- trigonal Mn4Ga2GeC [P-3m1, No. 164]: r²SCAN formation enthalpy -0.13 eV atom⁻¹
- tetragonal TiAlTa2O8 [I-4, No. 82]: PBEsol formation enthalpy -2.92 eV atom⁻¹
- tetragonal ZnB2GeN4 [I-42m, No. 121]: PBEsol bulk elastic modulus 266 GPa
- Mg4ZnS5 [R3m], +1.5% uniaxial strain along [11-20]: LDA calculated minimum direct band gap 2.609 eV
- orthorhombic LaIrPd [Imma, No. 74]: HISS+SOC mean atomic volume 19.3 Å^3/atom
- orthorhombic Mo2ReSnS8 [Amm2, No. 38]: HSE06+D3(BJ) (remark: doubtful: it includes the strain energy of another functional's geometry) formation enthalpy -0.52 eV atom⁻¹
- cubic barium bismuth oxide [Pm-3m, No. 221]: HSE06 (remark: doubtful: the cells may differ in a second way, such as a distortion that only some of them made, so their differences needn't come from the stated change) average DOS within approximately ±0.4 eV of the Fermi level 0.129 states/eV per atom
- CdGeSe [P3m1]: rSCAN average DOS within approximately ±0.2 eV of the Fermi level 0.314 states/eV per atom, average vF 6.926 10⁵ m/s
- Zn3CdIr4Rh4Al4 [P-43m]: SOGGA calculated E_gap 0.00 eV
- tetragonal ordered Sn0.625Ge0.375O [P4mm, No. 99], biaxially strained by -0.75% in the (001) plane: r²SCAN (remark: doubtful: the gap is so narrow that the bands may be inverted) electron effective mass m* 0.26 m_0
- carbon dioxide-III, +2.25% (010) biaxial strain, out-of-plane dimension fixed: PET-MAD-S 1.6+D3(BJ) (machine-learned potential) lowest ω_opt(Γ) (< 0 if imaginary) 50.85 1/cm
- cubic Ru7Co [Fm-3m, No. 225], biaxially strained by -1.6% in the (001) plane: HSE06 calculated E_gap 0.00 eV
- tetragonal Sr2PtCoSi2 [P-4m2, No. 115]: optB88-vdW (remark: doubtful: it relaxed to a cell whose proportions differ from the given one's by over 8%) mean atomic volume 22.7 Å^3/atom
- tetragonal CsCuCoS2 [I-4m2, No. 119], uniaxial strain ε = +4.5% along [001]: r²SCAN magnetic moment 0.60 Bohr magnetons per atom
- NbCo3 [Fm-3m], on the lattice of NbCu3: PBEsol+SOC magnetic moment 0.99 Bohr magnetons per atom [lab value: unstrained NbCo3 (C15, Fd-3m): saturation moment per atom 0.128 μB]
- CsLuCl2Br2 [R3m], at 1 GPa: PBEsol hole effective mass (harmonic mean over directions) 1.841 m_0
- scheelite-type SrZnF4, biaxially strained by +0.5% in the (100) plane: HSE06 calculated minimum direct band gap 7.557 eV, median photon energy hν for optical transitions 16.23 eV
- orthorhombic Co4Ta2Si3Ge [Amm2, No. 38]: r²SCAN calculated E_gap 0.00 eV
- KTiTe2 [R3m], on the lattice of KZrTe2: r²SCAN average nearest-neighbor distance ⟨dNN⟩ 3.047 Å, average Ti-site bond length (6 nearest neighbors) 2.881 Å
- A15 triniobium aluminide: r²SCAN+SOC average DOS within approximately ±0.2 eV of the Fermi level 1.488 states/eV per atom
- Fe5Ir [Cmmm], at 2.5 GPa: PBEsol maximum first-shell Ir–neighbour separation r_max 2.493 Å, change in cell volume -1.171 %
- tetragonal Ti6IrCo [I4/mmm, No. 139]: r²SCAN average DOS within approximately ±0.2 eV of the Fermi level 1.042 states/eV per atom, spin polarization near the Fermi level -0.22 %, maximum spin magnetic moment on a single atom 1.371 Bohr magnetons
- rhombohedral Mn2Hg2STe3 [R3m, No. 160]: LDA (remark: not the ground state) magnetic moment 1.23 Bohr magnetons per atom
- tetragonal ScTiNi2 [P4/mmm, No. 123]: PBEsol mean atomic volume 14.3 Å^3/atom